According to r²SCAN, a neutral Va_N center in La3Mo2N6 (I4/mmm, #139) has a change of the net moment by a vacancy of 0.00 μB.